Simulation summary

ordered Ba₀.₂₅Sr₀.₇₅O₂ (Fmmm), [001] axis strained by -3%, remaining dimensions unchanged; RS-DDH; theoretical smallest direct gap: 5.359 eV
In₂S₃ (Pnma); HSEsol; theoretical smallest direct gap: 2.252 eV; vs experiment: In2S3 (β, I41/amd): smallest direct gap 2.0 eV (300 K, optical)
C12H4P2Se2 (P-1), at 6 GPa; HSE06+D3; theoretical smallest direct gap: 0.722 eV
ScAgSeS (R3m), lattice fixed to that of AgInSeS; HSEsol; theoretical smallest direct gap: 2.720 eV
MgB₂GeO₆ (R3̄), +1.5% shear, axes [11̄00] and [0001]; DD-r2SCANH; theoretical smallest direct gap: 8.557 eV
GeS₂ (P4₂/nmc); HSE06+D3(BJ); theoretical smallest direct gap: 2.618 eV
BiKF₆ (R3̄); PBEsol+SOC; theoretical smallest direct gap: 3.020 eV
beta-quartz-type AlPO₄; r2SCAN; theoretical smallest direct gap: 6.262 eV
Be₅Cd₃S₄Se₄ (P3m1); r2SCAN; theoretical smallest direct gap: 1.233 eV
ZnO (P3m1), -2.4% uniaxial strain along [11-20]; HSE06; theoretical smallest direct gap: 2.377 eV; median energy of the optical transitions: 10.18 eV; vs experiment: unstrained ZnO (P63mc): band gap 3.37 eV (300 K)
WGa₃Sc₃O₁₂ (R3); MN12-SX; theoretical smallest direct gap: 5.229 eV
ordered Hf₀.₇₅Zr₀.₂₅O₂ (P4̄m2), under biaxial strain of -2% in the (110) plane; GW (G0W0@PBE); theoretical smallest direct gap: 5.934 eV
Sc₆O₆SeS₂ (P3̄1m); LAK; theoretical smallest direct gap: 2.404 eV
AlPtTcTi (F4̄3m); r2SCAN; theoretical smallest direct gap: 0.268 eV
Bi₂CN₂O₂ (P6₃/mmc); HSE06; theoretical smallest direct gap: 3.183 eV; hole mass (harmonic mean over directions): 1.601 m_e
C7H13Cl2N (P212121); HISS; theoretical smallest direct gap: 7.209 eV